Simulation summary

crystal & case & functional & remark & work function shift ΔΦ on coating [eV] \\
\hline
adsorbate-free Ag(111) surface & ordered monolayer of the amine C8H19N (R-NH2 → RNH2*, R = octyl), surface density 3.97 molecules per nm², 2 in each cell & optB88-vdW on rev-vdW-DF2 geometries & this kind of calculation missed its lab check; such changes were mostly too negative; noisy by about 0.05 eV; not every molecule is bonded to the surface & -1.70 \\